zinc selenide, vacancy on the selenium sublattice (VSe), charge +2, atom: Se with 4 Zn at 2.37 to 2.49 Å, 4.0 Å from the defect / r2SCAN ΔSCF (remark: such values missed their lab check, which had only other elements) / Se 3d binding energy shift with respect to the pristine bulk 0.76 eV / initial-state term of ΔE<sub>B</sub>(Se 3d) (defective minus perfect crystal) 0.76 eV / final-state contribution to the Se 3d core-level shift relative to the perfect crystal 0.00 eV
2H-molybdenum disulphide, complex formed by a titanium dopant on a molybdenum site and a selenium dopant on a sulfur site (TiMo–SeS), 2H polytype, at the measured lattice, charge -2, atom: Se with 1 Ti at 2.52 Å, 2 Mo at 2.52 Å and 7 S at 3.18 to 3.22 Å, part of the defect / r2SCAN ΔSCF (remark: such values missed their lab check, which had only other elements) / Se 3d XPS chemical shift vs. Se on the S site (q = 0) -1.27 eV / initial-state contribution to the Se 3d core-level shift relative to substitutional Se on the S site in charge state 0 -1.28 eV / core-hole screening contribution to the Se 3d binding-energy shift with respect to substitutional Se_S with charge 0 0.01 eV